{"compound": "Pb2Cd2Sn4Te7S", "space_group": "Cm", "method": "HSE06", "remark": "doubtful: it includes the strain energy of another functional's geometry", "energy of mixing from PbCdSn2Te4 and PbCdSn2S4 in the Imma structure [meV/atom]": 9.230}